According to r2SCAN+rVV10, Ba2Au5Sb3 (space group Ibam) has a resistivity times mean free path along worst axis of 50.5 ×10⁻¹⁶ Ω m².
At the r2SCAN level, Ce2IrNi (space group P21/m) shows a mean Bader basin volume (Ce) of 20.2 Å³, a mean Bader basin volume (Ni) of 18.6 Å³ and a mean Bader basin volume (Ir) of 25.7 Å³.